ωB97M-V/C-PCM//B3LYP-D4 run on Ge-H cleavage reaction between the NH2O⁻ anion and SiGe in aqueous media (cluster model: Ge(SiH3)3-H), 3 additional explicit H₂O, etchant at 1 mol L⁻¹, associative reaction path (remark: this method missed its lab check; the change with temperature is unreliable; ωB97M-V's barriers for Ge and SiGe are far above those from measured etch rates) finished: per-bond log10 TST rate (rate in s⁻¹) for 1 M etchant at T = 80 °C = -7.1
LC-ωPBE-D3(BJ)/SMD//B3LYP-D4 run on cleavage of the Si–Ge bond by HF in water for the SiF3-Ge(SiH3)3 cluster model of SiGe, 3 additional explicit H₂O, etchant at 1 mol L⁻¹, associative reaction path (remark: this method missed its lab check; the change with temperature is unreliable; B3LYP-D4 and ωB97M-V disagree, so the saddle may be misplaced; ωB97M-V's barriers for Ge and SiGe are far above those from measured etch rates) finished: per-bond log10 TST rate (rate in s⁻¹) for 1 M etchant at T = 80 °C = -1.0
LC-ωPBE-D3(BJ)/SMD//B3LYP-D4 run on solution-phase oxidation of the Si-Si linkage of SiF3-SiF3 (a molecular cluster representing silicon) by H2O2 in water, 3 more waters included explicitly, 1 mol dm⁻³ etchant, oxidation proceeds stepwise (remark: this method missed its lab check; the change with temperature is unreliable) finished: per-bond log10 TST rate (rate in s⁻¹) for 1 M etchant at T = 80 °C = 4.9
ωB97M-V/C-PCM//B3LYP-D4 run on cleavage of the Si–Ge bond by HF in water for the Si(GeH3)(OH)2-GeH3 cluster model of SiGe, etchant 1 mol dm⁻³, 1 additional explicit solvent water, associative mechanism (remark: this method missed its lab check; the change with temperature is unreliable; ωB97M-V's barriers for Ge and SiGe are far above those from measured etch rates) finished: per-bond log10 TST rate (rate in s⁻¹) for 1 M etchant at T = 80 °C = -0.9
ωB97M-V/C-PCM//B3LYP-D4 run on TiF3-OSi(OH)3 + OH⁻ reaction in water (Ti–O bond breaking, Ti silicate cluster model), hydrolytic pathway, 1 M etchant, 3 added explicit waters (remark: this method missed its lab check; the change with temperature is unreliable; the metal has fewer neighbors than in many solids, so may react far more easily than its film; the metal may hold too few waters; ωB97M-V's barriers on metals are below measured ones; forms with a further bridge, which can be much lower, were left out) finished: per-bond log10 TST rate (rate in s⁻¹) for 1 M etchant at T = 80 °C = 8.1
PBE0-D3(BJ)/SMD//B3LYP-D4 run on the aqueous cleavage of the Mo-O bond of MoO2(OH)-OMoO2OH (a cluster model of MoO3) by HF2⁻, no further explicit waters, etchant at 1 mol/L, a path on which the metal first binds the new group (remark: this method missed its lab check; the change with temperature is unreliable; another path, with a much lower barrier, may be taken instead; the metal has fewer neighbors than in many solids, so may react far more easily than its film; the metal may hold too few waters; with so few waters the barrier may be far off; ωB97M-V's barriers on metals are below measured ones; forms with a further bridge, which can be much lower, were left out) finished: per-bond log10 TST rate (rate in s⁻¹) for 1 M etchant at T = 80 °C = 9.9
PBE0-D3(BJ)/SMD//B3LYP-D4 run on Si-O scission by HO2⁻(aq) (no O-O scission in the anion, SiO2 modeled as the cluster Si(OH)F2-OSi(OH)3), 3 additional explicit H₂O, etchant at 1 mol L⁻¹, associative reaction path (remark: this method missed its lab check; the change with temperature is unreliable) finished: per-bond log10 TST rate (rate in s⁻¹) for 1 M etchant at T = 80 °C = 1.1
ωB97M-V/C-PCM//B3LYP-D4 run on aqueous cleavage of the Si-O bond of Si(OSi(OH)3)2F-OSi(OH)3 (a cluster model of SiO2) by OH⁻, 3 additional explicit H₂O, etchant at 1 mol L⁻¹, associative reaction path (remark: this method missed its lab check; rough, as its top isn't a saddle) finished: per-bond log10 TST rate (rate in s⁻¹) for 1 M etchant at T = 25 °C = 2.8
r²SCAN-D4/SMD//B3LYP-D4 run on corner-site SiH-Si bond of a Si10 cluster model of H-terminated Si(111), oxidized in water by a H2O2 + HCl mixture, one-step oxidation by 1 molar preassociated etchant with 3 added explicit waters (remark: this method missed its lab check; the change with temperature is unreliable; another saddle is lower in this method) finished: log₁₀(k_TST/s⁻¹) per bond (80 °C, [preassociated etchant] = 1 M) = -4.1
PBE0-D3(BJ)/SMD//B3LYP-D4 run on aqueous-phase reaction of F⁻ with the gallium silicate model cluster Si(OH)3–OGa(OH)2(H2O) that breaks the Si–O bond, 3 additional explicit H₂O, etchant at 1 mol L⁻¹, associative reaction path (remark: this method missed its lab check; the change with temperature is unreliable; a lower path may exist; the metal has fewer neighbors than in many solids, so may react far more easily than its film; the metal may hold too few waters; forms with a further bridge, which can be much lower, were left out) finished: per-bond log10 TST rate (rate in s⁻¹) for 1 M etchant at T = 80 °C = 2.5
LC-ωPBE-D3(BJ)/SMD//B3LYP-D4 run on the aqueous cleavage of the Mo-O bond of MoO2(OH)-OMoO2OH (a cluster model of MoO3) by Cl⁻, 3 further explicit waters, etchant at 1 mol/L, a path on which the metal first binds the new group (remark: this method missed its lab check; the change with temperature is unreliable; the vibrations don't confirm a saddle; the metal has fewer neighbors than in many solids, so may react far more easily than its film; the metal may hold too few waters; ωB97M-V's barriers on metals are below measured ones; forms with a further bridge, which can be much lower, were left out) finished: per-bond log10 TST rate (rate in s⁻¹) for 1 M etchant at T = 80 °C = 6.8
PBE0-D3(BJ)/SMD//B3LYP-D4 run on the aqueous cleavage of the Si-O bond of Si(OH)3-OSi(NH2)3 (a cluster model of silicon oxynitride) by HF, 3 further explicit waters, etchant at 1 mol/L, associative path (remark: this method missed its lab check; the change with temperature is unreliable) finished: per-bond log10 TST rate (rate in s⁻¹) for 1 M etchant at T = 80 °C = 5.5